According to LDA, polar orthorhombic (Pca21) ZrO2 with La on 6.25% of the cation sites and Mo on 3.12% of the cation sites (stress-free, one quasi-random Zr29La2MoO64 cell, lowest unconstrained path found for polarization reversal in 32 formula units) (remark: not checked against measurements) has a switching barrier of 13.3 meV per formula unit.
At the r2SCAN+rVV10 level, polar orthorhombic (Pca21) ZrO2 with Mg on 6.25% of the cation sites and compensating vacancies on 3.12% of the O sites ((111) film at 0% biaxial strain, one quasi-random Zr30Mg2O62 cell, uniform polarization reversal with the polar and spacer layers swapping roles) (remark: not checked against measurements) shows a switching barrier of 29.5 meV per formula unit, an energy of the reversed state relative to the start, with the dopants left in place of 25.6 meV per formula unit, a spontaneous polarization (half the charge switched along c) of 43.2 μC/cm² and a spontaneous polarization (normal to the film) of 25.0 μC/cm².
According to HSE06 on r2SCAN+rVV10 geometries, wz-AlN:Mg,V with 8.33% Mg and 4.17% V as percentages of all cation sites (stress-free, one quasi-random Al42Mg4V2N48 cell, lowest unconstrained path found for polarization reversal in 48 formula units) (remark: not checked against measurements) has a switching barrier of 80.8 meV per formula unit.
According to PBEsol, wz-AlN:Be,Si with 4.17% Be and 4.17% Si as percentages of all cation sites (stress-free, one quasi-random Al44Be2Si2N48 cell, lowest unconstrained path found for polarization reversal in 48 formula units) (remark: not checked against measurements) has a switching barrier of 86.7 meV per formula unit.